monoclinic In$_3$GaPAs$_3$ (space group No. 8), -2% biaxial strain in the (001) plane; SevenNet-0 (machine-learned potential); E$_{strain}$: 5.316 meV per atom; half-trace of the in-plane stress tensor (compression negative): -1.565 GPa
monoclinic NaNiO$_2$, -0.75% biaxial strain in the (001) plane; MACE-MPA-0 (machine-learned potential); E$_{strain}$: 1.185 meV per atom; half-trace of the in-plane stress tensor (compression negative): -2.505 GPa
tetragonal Pd$_2$Pt$_2$Al (space group No. 139), +3% uniaxial strain along [100]; r2SCAN (remark: doubtful); E$_{strain}$: 4.502 meV per atom
hexagonal Mg$_4$Pt$_2$GaSn (space group No. 187), +0.5% uniaxial strain along [1-100]; SevenNet-0 (machine-learned potential); E$_{strain}$: 0.085 meV per atom; uniaxial tensile stress (negative in compression): 0.290 GPa
anticotunnite Li$_2$O, +0.75% uniaxial strain along [001]; PBEsol; E$_{strain}$: 0.074 meV per atom; uniaxial tensile stress (negative in compression): 1.011 GPa
monoclinic PbSn$_4$HgSe$_6$ (space group No. 10), +2% biaxial strain in the (010) plane; MACE-MPA-0 (machine-learned potential); E$_{strain}$: 4.058 meV per atom; half-trace of the in-plane stress tensor (compression negative): 1.181 GPa
monoclinic CaTiGe$_2$O$_7$ (space group No. 5), +0.5% biaxial strain in the (001) plane; r2SCAN; E$_{strain}$: 0.286 meV per atom; half-trace of the in-plane stress tensor (compression negative): 0.963 GPa
Co4Ni4N (space group I4/mmm), +3.6% uniaxial strain along [001], other dimensions held; HSE06 (remark: doubtful); E$_{strain}$: 10.85 meV per atom; uniaxial tensile stress (negative in compression): 8.544 GPa
orthorhombic PtAg$_3$Cu$_4$ (space group No. 25), +1.5% biaxial strain in the (100) plane, other dimensions held; EAM (force field); E$_{strain}$: 4.912 meV per atom; half-trace of the in-plane stress tensor (compression negative): 3.533 GPa
tetragonal Nb$_3$MoRu$_2$ (space group No. 123), -0.75% uniaxial strain along [001]; MS0; E$_{strain}$: 1.962 meV per atom; uniaxial tensile stress (negative in compression): -2.219 GPa
tetragonal NiAl$_4$ (space group No. 87), -2.4% biaxial strain in the (001) plane; EAM (force field); E$_{strain}$: 6.758 meV per atom; half-trace of the in-plane stress tensor (compression negative): -3.628 GPa
Pd5Ag2Te (space group I4mm), +2.4% uniaxial strain along [001]; SevenNet-0 (machine-learned potential); E$_{strain}$: 1.641 meV per atom; uniaxial tensile stress (negative in compression): 1.239 GPa
rhombohedral KAgC$_2$N$_2$ (space group No. 166), -3% uniaxial strain along [1-100]; PET-OMAD-S (machine-learned potential); E$_{strain}$: 0.714 meV per atom; uniaxial tensile stress (negative in compression): -0.275 GPa
trigonal Hf$_2$Pt$_2$S$_3$Se$_5$ (space group No. 156), +1% uniaxial strain along [1-100]; rev-vdW-DF2; E$_{strain}$: 0.812 meV per atom; uniaxial tensile stress (negative in compression): 1.207 GPa
Pb5ZnSe6 (space group C2/m), +2% uniaxial strain along [001]; PBEsol; E$_{strain}$: 1.686 meV per atom; uniaxial tensile stress (negative in compression): 1.049 GPa
tetragonal VCr$_2$Mn$_3$ (space group No. 123), +1.12% shear strain between [001] and [110]; MACE-MPA-0 (machine-learned potential); E$_{strain}$: 0.379 meV per atom; shear component of the stress tensor: 0.918 GPa
hexagonal Sc$_3$RuIr$_2$Al$_3$ (space group No. 189), -2.4% uniaxial strain along [0001]; MACE-MPA-0 (machine-learned potential); E$_{strain}$: 4.289 meV per atom; uniaxial tensile stress (negative in compression): -3.614 GPa
hexagonal Co$_5$Al (space group No. 189), +2% biaxial strain in the (0001) plane; PET-OMat-S (machine-learned potential); E$_{strain}$: 9.790 meV per atom; half-trace of the in-plane stress tensor (compression negative): 6.683 GPa
SrCu2GeS4 (space group P3221), +1.5% uniaxial strain along [11-20]; SevenNet-l3i5 (machine-learned potential); E$_{strain}$: 0.896 meV per atom; uniaxial tensile stress (negative in compression): 0.908 GPa
BaNiO2 (space group Cmcm), +2.4% biaxial strain in the (100) plane; PBEsol (remark: doubtful: two programs disagree under PBEsol); E$_{strain}$: 9.275 meV per atom
triclinic Mg$_4$TiSnO$_8$ (space group No. 2), -1.5% biaxial strain in the (001) plane, other dimensions held; rigid-ion Morse (force field); E$_{strain}$: 5.519 meV per atom; half-trace of the in-plane stress tensor (compression negative): -4.819 GPa
ferroelectric LiNbO3 (space group R3c), +4.5% shear strain between [0001] and [11-20]; PET-MAD-S 1.6 (machine-learned potential); E$_{strain}$: 3.609 meV per atom; shear component of the stress tensor: 2.539 GPa
Mn2PdNiSb2 (space group R3m), -1% biaxial strain in the (0001) plane; MACE-MPA-0 (machine-learned potential); E$_{strain}$: 1.770 meV per atom; half-trace of the in-plane stress tensor (compression negative): -1.547 GPa
Sn₄Ge₄SeSTe₆ (space group P1̄), -1.2% biaxial strain in the (001) plane; PBEsol; E$_{strain}$: 2.768 meV per atom; half-trace of the in-plane stress tensor (compression negative): -1.234 GPa
tetragonal Y$_2$Pt$_2$In (space group No. 127), -1.5% biaxial strain in the (001) plane; SevenNet-l3i5 (machine-learned potential); E$_{strain}$: 3.337 meV per atom; half-trace of the in-plane stress tensor (compression negative): -1.565 GPa
orthorhombic Fe$_3$PtNi$_4$ (space group No. 47), -1% uniaxial strain along [100]; PET-OMat-S (machine-learned potential); E$_{strain}$: 0.954 meV per atom; uniaxial tensile stress (negative in compression): -2.587 GPa
monoclinic IrNiCu$_3$Al$_5$ (space group No. 8), +3% shear strain between [100] and [010]; PET-OMat-S (machine-learned potential); E$_{strain}$: 2.876 meV per atom; shear component of the stress tensor: 2.175 GPa
rhombohedral V$_4$TiC$_5$ (space group No. 166), +2% biaxial strain in the (0001) plane; PET-OMAD-S (machine-learned potential); E$_{strain}$: 11.00 meV per atom; half-trace of the in-plane stress tensor (compression negative): 9.759 GPa
PtCo3Ni (space group R3m), +1.5% uniaxial strain along [010]; PET-OMat-S (machine-learned potential); E$_{strain}$: 2.334 meV per atom; uniaxial tensile stress (negative in compression): 3.955 GPa
tetragonal NaCaIrH$_6$ (space group No. 129), -0.8% biaxial strain in the (001) plane; MS-B86bl; E$_{strain}$: 0.550 meV per atom; half-trace of the in-plane stress tensor (compression negative): -0.874 GPa
monoclinic AuAg$_4$CuSn$_4$ (space group No. 6), +1% biaxial strain in the (100) plane; SevenNet-l3i5 (machine-learned potential); E$_{strain}$: 0.584 meV per atom; half-trace of the in-plane stress tensor (compression negative): 0.435 GPa
trigonal GaAlPSb (space group No. 156), +3.38% shear strain between [0001] and [11-20]; r2SCAN; E$_{strain}$: 2.760 meV per atom; shear component of the stress tensor: 1.060 GPa